Simulation summary

crystal, space group, system, functional, remark, ²⁹Si Fermi contact term [MHz], anisotropic HF interaction constant b for ²⁹Si (defined by A∥ = a + 2b) [MHz]
4H-SiC, P63mc, "interstitial iridium, 4H polytype, charge +2, spin 1/2, about Cs symmetry, nucleus: Si with 4 C at 1.76 to 2.04 Å and 1 Ir at 2.18 Å, 2.18 Å from the atom with the most spin", PBEsol on HSE06 geometries, this charge is never the stable one; sensitive to the k-mesh; the isotropic part lacks core polarization, -5.36, -6.84